Calculated properties

Q: What does r²SCAN+rVV10//rev-vdW-DF2 give for the reaction acac* → CH3CCHC(CH3)O* + O* on Mo(110) (acac: acetylacetonate) (remark: not checked against measurements)?
A: The reaction energy with each species adsorbed separately is -1.87 eV.

Task: estimate the optB88-vdW//rev-vdW-DF2 result for the reaction Si2H6* → 2 SiH3* on Si-terminated CoSi2(111) precovered with 3.6 CO per nm² (1.12 nm² cell) (remark: not checked against measurements).
Answer: reaction energy with each species adsorbed separately -0.66 eV

Task: estimate the optB88-vdW//r²SCAN+rVV10 result for the reaction SiPh(OMe)3 → SiPh(OMe)2* + OMe* (SiPh(OMe)3 = trimethoxy(phenyl)silane) on bare tungsten(110) (1.13 nm² supercell) (remark: not checked against measurements).
Answer: reaction energy to the adsorbed products relative to the separated reactants (annealed surface) -3.96 eV

Task: estimate the optB88-vdW//r²SCAN+rVV10 result for the reaction Ge-H* + SiMe3(NMe2) → Ge-SiMe3* + HNMe2 (SiMe3(NMe2) = (dimethylamino)trimethylsilane) on H/Si₀.₅Ge₀.₅(100)-(2×1) (two H per dimer, one on each atom) (1.22 nm² supercell) (remark: not checked against measurements; one random arrangement of the alloy).
Answer: reaction energy from the separated reactants to the adsorbed products -0.57 eV, overall reaction energy, separated reactants to separated products -0.18 eV and E_des of the gaseous product 0.40 eV

Q: What does ωB97M-V//r²SCAN+rVV10 give for the reaction O-[C3H9Si]* + Ta(NMe2)5 → O-Ta(NMe2)4* + [C3H9Si]NMe2 (Ta(NMe2)5 = pentakis(dimethylamido)tantalum) at a full inhibitor layer of (dimethylamino)trimethylsilane (bound by SiMe3(NMe2) + H* → SiC3H9* + C2H7N; 0.7 per nm²) on methylated amorphous SiO₂ with 2.8 × 10¹⁴ Si-CH₃/cm² and 1.4 × 10¹⁴ OH/cm² (SiOCH model) (1.45 nm² supercell) (remark: not checked against measurements; one patch of a glass that a learned potential made; the separated products may be too high; the slab may have a lower form)?
A: The overall reaction energy, separated reactants to separated products is -0.53 eV.

Task: estimate the r²SCAN+rVV10 result for the reaction Ti(NMe2)4 → C8H23N4Ti* + H* (by C-H scission; Ti(NMe2)4 = tetrakis(dimethylamido)titanium) at a full inhibitor layer of acetic acid (bound by AcOH → C2H3O2* + ½ H2; 7.6 per nm²), less one molecule per cell, on bare ruthenium(0001) (1.57 nm² supercell) (remark: not checked against measurements; a product has no bond to the surface, and might desorb).
Answer: reaction energy from the separated reactants to the adsorbed products 0.12 eV

Task: estimate the rev-vdW-DF2//r²SCAN+rVV10 result for the reaction [C4H10O3P]* + Mo(CO)6 → [C4H10O3P]Mo(CO)5* + CO at a full inhibitor layer of butylphosphonic acid (bound by BuPO3H2 + OH* → PC4H10O3* + H2O; 5.4 per nm²) on a-Al₂O₃ (7.2 OH/nm²) (1.11 nm² supercell) (remark: not checked against measurements; one patch of a glass that a learned potential made; the reference layer relaxed to a lower form; the slab has a lower form).
Answer: overall reaction energy, separated reactants to separated products 1.58 eV

Task: estimate the optB88-vdW//r²SCAN+rVV10 result for the reaction CH3O3S* + H* → MeSO3H at a full inhibitor layer of methanesulfonic acid (bound by MeSO3H + NH2* → CH3SO3* + NH3; 3.4 per nm²) on non-crystalline Si₃N₄ with 4.3 surface NH₂ and 4.3 surface NH per square nanometer (1.16 nm² supercell) (remark: r2SCAN+rVV10 missed its lab check on layers' densities and losses; its edge-sharing tetrahedra may be unusually reactive; one patch of a glass that a learned potential made; the slab has a lower form).
Answer: reaction energy before product desorption 2.98 eV, ΔE_r (gaseous product desorbed) 4.24 eV and E_des of the gaseous product 1.26 eV